Computed values

crystal; case; functional; remark; In 3d binding energy shift with respect to the same atom without the defect [eV]
a-Al₂O₃ on a-InGaZn₄O₇; "In atom (bonded to 6 O at 2.12 to 2.47 Å; bonded to the added O; 0.5 Å into the amorphous InGaZn4O7 from the interface) at interstitial O (charge -2; 0.3 Å into the amorphous Al2O3 from the interface) in a stack"; HSE06 ΔSCF; "atoms' shifts narrowly missed their lab check; one small model of the interface; includes a wider rearrangement of the stack; atoms move off their sites"; -0.28